Simulation summary

According to rev-vdW-DF2, an Al(CH3)2F adsorbate on Al-terminated RuAl(100) bearing 13.0 F atoms nm⁻² (slab area 1.07 × 10⁻¹⁴ cm² per cell) (remark: the layer rearranges into a higher form than its reference, and a lower one may exist; an adsorbed state may be short-lived) has a shortest aluminum-aluminum bond from adsorbate to surface of 2.70 Å, a d_min(Al–Ru), adsorbate Al to surface Ru of 2.79 Å, a d_min(C–Al), adsorbate C to surface Al of 2.33 Å, a d_min(F–Al), adsorbate F to surface Al of 1.89 Å, a maximum Al-C bond length within the adsorbate of 2.04 Å and a length of the Al–F bond in the adsorbed state of 1.76 Å.
According to rev-vdW-DF2, AlH(N(CH3)2)/Al3Sc(111) (Al/Sc termination) has a shortest aluminum-aluminum bond from adsorbate to surface of 2.65 Å, a d_min(Al–Sc), adsorbate Al to surface Sc of 2.85 Å, a d_min(N–Sc), adsorbate N to surface Sc of 2.32 Å, a length of the Al–N bond in the adsorbed state of 1.92 Å, a length of the C–N bond in the adsorbed state of 1.48 Å and a length of the Al–H bond in the adsorbed state of 1.59 Å.
At the rev-vdW-DF2 level, AlCl4 adsorbed on Al-terminated θ-CuAl2(001) (remark: some starts fell apart, so it may be short-lived) shows a shortest aluminum-aluminum bond from adsorbate to surface of 2.62 Å, a d_min(Cl–Al), adsorbate Cl to surface Al of 2.28 Å and a maximum Al-Cl bond length within the adsorbate of 2.51 Å.
At the rev-vdW-DF2 level, Al(CH3)2Cp adsorbed on Al-terminated γ-TiAl(110) (remark: some starts fell apart, so it may be short-lived) shows a shortest aluminum-aluminum bond from adsorbate to surface of 2.60 Å, a d_min(Al–Ti), adsorbate Al to surface Ti of 2.83 Å, a d_min(C–Al), adsorbate C to surface Al of 2.28 Å, a maximum Al-C bond length within the adsorbate of 2.17 Å and a longest intra-adsorbate C-C bond length of 1.45 Å.
At the rev-vdW-DF2 level, AlH3I on Al-terminated Al3Ti(110) (remark: some starts fell apart, so it may be short-lived) shows a shortest aluminum-aluminum bond from adsorbate to surface of 2.57 Å, a d_min(Al–Ti), adsorbate Al to surface Ti of 2.69 Å, a d_min(H–Al), adsorbate H to surface Al of 1.79 Å, a d_min(H–Ti), adsorbate H to surface Ti of 1.86 Å, a maximum Al-H bond length within the adsorbate of 1.95 Å and a length of the Al–I bond in the adsorbed state of 2.57 Å.